DFT results

NaCl-type ytterbium arsenide by RPBE -> energy of formation -1.04 eV per atom [experiment: formation enthalpy = -61.8 kcal/mol (NaCl structure)]
KB3O5 (P21/c) by r²SCAN+D3 -> energy of formation -2.60 eV per atom [experiment: K2B6O10 (phase not stated): formation enthalpy = -1107.4 kcal/mol (polycrystal, 298 K, solution calorimetry)]